{"formula": "Si", "sg": "Fd-3m", "case": "Ta on Si's site at the Lomer edge dislocation, Burgers vector 1/2⟨110⟩, line along ⟨110⟩, glide plane (001), core structure: 5/7 ring, one defect per 15.4 Å of line", "xc": "DFT (r2SCAN)", "remark": "the crystal between the cell's cores is strongly sheared", "distance from Ta to its nearest atom (in the bulk, charge 0) [Å]": 2.50, "Löwdin charge of Ta (in the bulk, charge 0) [e]": 0.65, "Hirshfeld moment of Ta (in the bulk, charge 0) [μB]": 0.65, "relaxation volume (in the bulk, charge 0) [Å³]": 9.9}